Calculated properties

| compound | symmetry | functional | result |
|---|---|---|---|
| Al₆B₁₉O₃₀N₅ | Cm | r2SCAN | density 3.29 g/cm³; energy above competing phases 42 meV/atom; cohesive energy 6.66 eV/atom |
| MoCrB₂ | I4₁md | PBE | density 7.47 g/cm³; energy above competing phases 31 meV/atom; cohesive energy 6.23 eV/atom; states at Fermi level 0.47 per eV per atom |
| Li₄Sc₂Si₂O₉ | P1 | r2SCAN | net magnetic moment 0.00 μB per atom |
| Y₂ZnN₂S | R-3m | PBEsol | formation energy -1.45 eV per atom |
| ordered Mg₀.₇₅Zn₀.₂₅O | P4/mmm | r2SCAN | density 4.46 g/cm³; cohesive energy 4.86 eV/atom |
| PdPtSn2 | P-3m1 | r2SCAN | phonon-limited resistivity at 300 K along the best direction in r2SCAN 7.14 μΩ cm; ratio of the highest to the lowest resistivity by direction in r2SCAN 2.67; phonon-limited resistivity at 77 K by Ziman's formula in r2SCAN 1.85 μΩ cm; rise of the phonon-limited resistivity with temperature at 300 K in r2SCAN 0.35 % per K; Drude lifetime of the electrons at 300 K 10.4 fs; plasma energy in r2SCAN 7.22 eV |
| SrPbTi₂O₆ | Pmc2₁ | r2SCAN | electronic permittivity 5.93; lowest optical vibration 32 cm⁻¹; highest vibration at Γ, with the longitudinal shift 827 cm⁻¹; largest principal refractive index 2.48; largest principal Born charge of Ti 6.60 e |
| BaMgAs₂O₇ | P-1 | HSE06 | theoretical least direct gap 5.39 eV |
| Zr2BrCl | R3m | r2SCAN+rVV10 | net magnetic moment 0.00 μB per atom |
| CuNbCl₆ | P1 | r2SCAN+D4 | net magnetic moment 0.00 μB per atom |
| Na₅Co₂Al₃O₁₀ | R-3m | the Bethe-Salpeter equation (on r2SCAN's bands) | binding energy of the lowest singlet exciton by the Bethe-Salpeter equation 1.676 eV; height of the first bright exciton above the lowest singlet 900 meV; separation of the lowest singlet from the first that isn't dark 822 meV; total oscillator strength of the first bright exciton 1.25 per nm³; best-polarised oscillator strength of the first bright exciton 1.9 per nm³; height of the lowest singlet exciton above the lowest triplet 674.1 meV |
| ScPt2Al | P63/mmc | r2SCAN | volume 17.0 Å³ per atom |
| K₃BaVS₅ | P6₃mc | r2SCAN+rVV10 | formation energy -1.35 eV per atom |
| niobium oxynitride (NbON) | I4₁md | optB86b-vdW | formation energy -1.83 eV per atom |
| Pt₃In₂Ga | P6/mmm | PBEsol, harmonic | lowest optical phonon at Γ (negative if imaginary) by PBEsol -73 cm⁻¹; highest phonon at Γ without the LO shift by PBEsol 221 cm⁻¹; lowest phonon among the waves that double the cell (negative if imaginary) by PBEsol -71 cm⁻¹; most imaginary phonon (negative, or 0 if there is none) by PBEsol -73 cm⁻¹; top of the phonon spectrum by PBEsol 241 cm⁻¹ |
| KPdGe | P4/nmm | r2SCAN | density 4.76 g/cm³; energy above competing phases 10 meV/atom; cohesive energy 3.32 eV/atom; states at Fermi level 0.33 per eV per atom |